First-principles data

r2SCAN+rVV10 predicts that the reaction Ge-S + NH3 → Ge-NH2 + H-S of one molecule with one Ge-S bond in amorphous-phase GeS<sub>2</sub> (at one 2.14 Å bond picked for a low transition state, with the attacked Ge bonded to 3 S, and the leaving S to 2 Ge at an angle of 100° to the bond, with the molecule beside it, before it reacts) (remark: a learned potential made the glass) has an attacked-Ge Bader charge of 1.53 e, a Bader charge q(S) of the leaving atom of -0.73 e, a Bader charge q of the N from the incoming molecule of -1.30 e and a net atomic charge of the transferred H from Bader analysis of 0.48 e.

r2SCAN+rVV10 gives the reaction Ge-Se + HCl → Ge-Cl + H-Se of one molecule with one Ge-Se bond in amorphous GeSe2 (at one 2.4 Å bond picked for a low product, with the attacked Ge bonded to 4 Se, and the leaving Se to 2 Ge at an angle of 79° to the bond, in the product) (remark: a learned potential made the glass) an attacked-Ge Bader charge of 1.20 e, a Bader charge q(Se) of the leaving atom of -0.14 e, a Bader charge q of the Cl from the incoming molecule of -0.54 e and a net atomic charge of the transferred H from Bader analysis of -0.05 e.

r2SCAN+rVV10 predicts that the reaction Ge-Se + CH3OH → Ge-OCH3 + H-Se of one molecule with one Ge-Se bond in amorphous-phase GeSe (at one 2.4 Å bond picked as typical, with the attacked Ge bonded to 2 Se and 2 Ge, and the leaving Se to 2 Ge at an angle of 96° to the bond, before the molecule comes) (remark: a learned potential made the glass) has an attacked-Ge Bader charge of 0.44 e and a Bader charge q(Se) of the leaving atom of -0.52 e.